Calculated properties

r2SCAN+U predicts that V2PtZnO8 in Pnnm, orthorhombic has a density of 5.58 g/cm³ and an energy above competing phases of 4 meV/atom.
HSE06 with spin-orbit coupling where it matters, over all directions predicts that α-GaPO4 in P3121 has a mean electron mass of 0.51 m_e.
r2SCANh predicts that Ca23PtSb8B8O24 in P3, trigonal has a density of 3.62 g/cm³.
r²SCAN gives LiCuSi2B12 in R3m a volume of 9 Å³/atom.
r²SCAN predicts that Au2Ta in I4/mmm, tetragonal has an energy of formation of 0.0 eV/atom.
r²SCAN predicts that interstitial H in BeMgSi2N4 in Pc, monoclinic has a change of the cell's net moment with one H atom added of 1 μB.
r2SCANh predicts that Nb18O19 in P4/mmm has a largest atomic moment of 0.16 μB and a magnetisation of 0.01 T.
HSE06 gives Y5Bi2InS12 in C2/c a calculated band gap with spin-orbit coupling of 2.12 eV and an energy above competing phases of 31 meV/atom.